Computed values

* TiSiC₂ (space group P3m1, no. 156): LDA electron effective mass 0.24 m₀
* SnMg₂GeO₆ (space group R3, no. 146): PBE calculated smallest direct gap 3.095 eV
* Co₂Fe₅ (space group Fmmm, no. 69), biaxially strained by +2.4% in the (001) plane: PBE cell parameter a 2.905 angstrom, cell parameter along the b axis 4.126 angstrom, c-axis lattice parameter 27.65 angstrom, mass density 7.958 g/cm³, mean nearest-neighbour distance 2.449 angstrom, shortest bond length from Fe to its first coordination sphere 2.444 angstrom
* PdCoPtMn (space group P4mm, no. 99), at the lattice parameters of MnFeCoPd: PBEsol DOS near EF (about ±0.2 eV) 1.342 states/eV per atom, average Fermi velocity 2.221 10⁵ m/s, spin polarization P close to the Fermi level -42.30 %, highest spin magnetic moment among all atomic sites 3.367 μB, ħω_p (directional average) 5.640 eV, in-plane Drude plasma frequency 5.784 eV